Computed values

Mg2Al2Se5 [P-3m1] was studied in r2SCAN+rVV10, where its theoretical layer band gap equals 1.97 eV. Ba4 O1 Rh1 [P2/m, monoclinic] was studied in r2SCAN+rVV10, where its theoretical layer band gap equals 0.00 eV. Se4 Te1 Zr1 [C2/m, monoclinic] was studied in HSE06 hybrid DFT, where its theoretical layer band gap equals 1.42 eV. Pb1 S1 [I4/mmm, tetragonal] was studied in HSE06 hybrid DFT, where its theoretical layer band gap equals 2.37 eV. Within HSE06 hybrid DFT, C13H14Cl2N2Pb [P21/m] is found to have a theoretical layer band gap of 3.63 eV. O6 Se2 Te1 [R3, rhombohedral] was studied in HSE06 hybrid DFT, where its theoretical layer band gap equals 2.79 eV. H7 Ir1 Na2 [C2/c, monoclinic] was studied in HSE06 hybrid DFT, where its theoretical layer band gap equals 5.35 eV. Within r2SCAN+rVV10, H1 I2 Y1 [R3m, rhombohedral] is found to have a theoretical layer band gap of 3.66 eV, a theoretical layer least direct gap of 3.72 eV and a theoretical layer band gap with spin-orbit coupling of 3.46 eV. Within HSE06 hybrid DFT, H1 Mo1 O9 S2 [P21/c, monoclinic] is found to have a theoretical layer band gap of 3.46 eV. VS2 [P63mc] was studied in r2SCAN+rVV10, where its theoretical layer band gap equals 0.48 eV and its theoretical layer least direct gap within one spin equals 0.79 eV. Within r2SCAN+rVV10, Ge1 Rh1 S3 [C2/m, monoclinic] is found to have a theoretical layer band gap of 0.68 eV. Within HSE06 hybrid DFT, Re1 Te2 [P-1, triclinic] is found to have a theoretical layer band gap of 1.50 eV. Within HSE06 hybrid DFT, Cl1 Na1 O3 U1 [P21/m, monoclinic] is found to have a theoretical layer band gap of 3.87 eV. Within HSE06 hybrid DFT, C9H4MnN2O4 [P21/c] is found to have a theoretical layer band gap of 3.87 eV. Br4 Sn1 Yb1 [P2/m, monoclinic] was studied in HSE06 hybrid DFT, where its theoretical layer band gap equals 2.20 eV. Nb2 S10 Si1 [P21212, orthorhombic] was studied in HSE06 hybrid DFT, where its theoretical layer band gap equals 1.14 eV. Within r2SCAN+rVV10, S8 Sb3 Ti1 [R-3m, rhombohedral] is found to have a theoretical layer band gap of 0.00 eV. Within HSE06 hybrid DFT, Ru2 Se3 Te1 [Pm, monoclinic] is found to have a theoretical layer band gap of 1.39 eV. Within HSE06 hybrid DFT, Ge1 S1 [Cmcm, orthorhombic] is found to have a theoretical layer band gap of 1.90 eV. Within HSE06 hybrid DFT, MnH2C6O4S [C2/c, monoclinic] is found to have a theoretical layer band gap of 3.91 eV. Bi2 Pb2 S3 Se2 [P-3m1, trigonal] was studied in HSE06 hybrid DFT, where its theoretical layer band gap equals 1.27 eV. Within HSE06 hybrid DFT, Br2 Pd1 Te1 [P-1, triclinic] is found to have a theoretical layer band gap of 1.74 eV. Within r2SCAN+U+rVV10, Cl6 Fe1 Mo1 [P-31c, trigonal] is found to have a theoretical layer band gap of 1.83 eV and a theoretical layer least direct gap within one spin of 1.84 eV. Within HSE06 hybrid DFT, GeTaF7 [P21] is found to have a theoretical layer band gap of 6.10 eV. Within HSE06 hybrid DFT, Ba3 Te2 [R-3m, rhombohedral] is found to have a theoretical layer band gap of 0.00 eV. Within r2SCAN+rVV10, Rh2 Se1 [Cmcm, orthorhombic] is found to have a theoretical layer band gap of 0.00 eV. Ca2O(OH)2 [P-3m1] was studied in HSE06 hybrid DFT, where its theoretical layer band gap equals 4.48 eV. H4 O4 P2 Sr1 [C2/c, monoclinic] was studied in HSE06 hybrid DFT, where its theoretical layer band gap equals 6.42 eV. Cl1 Gd1 H2 [R-3m, rhombohedral] was studied in HSE06 hybrid DFT, where its theoretical layer band gap equals 2.55 eV. Within HSE06 hybrid DFT, I1 Mg1 Sb1 Sr1 [R-3m, rhombohedral] is found to have a theoretical layer band gap of 2.07 eV. Within r2SCAN+rVV10, Bi3 Cl7 Te1 [P3m1, trigonal] is found to have a theoretical layer band gap of 2.80 eV, a theoretical layer least direct gap of 3.04 eV and a theoretical layer band gap with spin-orbit coupling of 1.79 eV. BaAg2RuBr8 [P-1] was studied in HSE06 hybrid DFT, where its theoretical layer band gap equals 1.07 eV.